With LDA, we obtain for InLi₂Pd (110) [F4̄3m, cubic] (6.7 Å film) a surface energy of 1.16 J/m².
With SevenNet-l3i5 (machine-learned potential), we obtain for the (11-20) surface of RuCoSi2Sb2 [R3m] (6.2 Å film) a surface energy of 0.85 J/m².
With LDA, we obtain for L10 NiPt (110) [P4/mmm, tetragonal] (7.7 Å film) (remark: doubtful: it includes the strain energy of another functional's geometry) a surface energy of 2.88 J/m².
With PBEsol, we obtain for As₂Ga₅P₂Sb (010) [Cm, monoclinic] (4.0 Å film) a surface energy of 0.56 J/m².
Calculations on CoLaSi (100) [P4/nmm, tetragonal] (6.0 Å film) with LDA (remark: doubtful: it includes the strain energy of another functional's geometry) yield a surface energy of 1.47 J/m².
Calculations on tetragonal F₂Sn (001) (10.2 Å film) with LDA (remark: doubtful: it includes the strain energy of another functional's geometry) yield a surface energy of 0.25 J/m².
Calculations on the (110) surface of Co2PdNi2 [I4mm] (3.5 Å film) with EAM (force field) yield a surface energy of 1.88 J/m².
Calculations on AgCl₂Li (101̄0) [R3̄m, rhombohedral] (8.6 Å film) with PBEsol yield a surface energy of 0.27 J/m².
Calculations on B2 AlFe (110) (6.0 Å film) with MEAM (force field) yield a surface energy of 1.66 J/m².
With PBE+D3(BJ), we obtain for beta-N₄Si₃ (0001) (7.3 Å film) (remark: doubtful: it includes the strain energy of another functional's geometry) a surface energy of 3.06 J/m². In the lab, N4Si3 (phase not stated) shows a mean surface energy of 1.8 J/m² (powder, clean, not oxidised).
Calculations on W (111) (6.4 Å film) with optB86b-vdW (remark: doubtful: it includes the strain energy of another functional's geometry) yield a surface energy of 4.08 J/m². When W (Im-3m) is measured, the mean surface energy is 2.765 J/m².
With optB88-vdW, we obtain for the (001) surface of Bi2O3 [P-421c] (11.1 Å film) (remark: doubtful: it includes the strain energy of another functional's geometry) a surface energy of 0.76 J/m².
With PBE, we obtain for As₂CaPd₂ (100) [I4/mmm, tetragonal] (8.7 Å film) a surface energy of 0.74 J/m².
With PBEsol, we obtain for GaIn₂Sb₃ (100) [Imm2, orthorhombic] (4.5 Å film) a surface energy of 0.40 J/m².
With PBEsol, we obtain for the (110) surface of CuAlTe2 [I-42d] (4.2 Å film) a surface energy of 0.36 J/m².
With r2SCAN, we obtain for AlGaInP₃ (110) [C222₁, orthorhombic] (10.6 Å film) a surface energy of 1.44 J/m².
With optB88-vdW, we obtain for HfO₄Ti (010) [Pc, monoclinic] (10.5 Å film) (remark: doubtful: it includes the strain energy of another functional's geometry) a surface energy of 0.95 J/m².
With r2SCAN, we obtain for I₂KNa (112̄0) [R3̄m, rhombohedral] (4.7 Å film) (remark: doubtful: it includes the strain energy of another functional's geometry) a surface energy of 0.17 J/m².
With PBE, we obtain for the (10-10) surface of Pb3SeTe2 [P-3m1] (7.9 Å film) a surface energy of 0.31 J/m².
With LAK, we obtain for P₄Sr₃ (010) [Fdd2, orthorhombic] (12.9 Å film) (remark: doubtful: it includes the strain energy of another functional's geometry) a surface energy of 0.59 J/m².
With PBE, we obtain for the (11-20) surface of CoPd [R-3m] (5.4 Å film) a surface energy of 1.67 J/m².
With PBEsol, we obtain for the (10-10) surface of wurtzite AlN [P63mc] (10.8 Å film) a surface energy of 2.31 J/m².
With PBEsol, we obtain for N₃Sc₂Y (101̄0) [P3̄m1, trigonal] (11.3 Å film) a surface energy of 3.12 J/m².
With PBEsol, we obtain for Ga₂PSb (112̄0) [P3m1, trigonal] (6.1 Å film) a surface energy of 0.53 J/m².